beta-Si3N4, H_i–O_i complex, charge +1, atom: N with 1 O at 1.49 Å and 3 Si at 1.88 to 1.89 Å, 1.5 Å from the defect
functional: r²SCAN
QTAIM atomic charge of N in the ground state: -1.45 e
change in N Bader charge relative to the perfect crystal: 0.86 e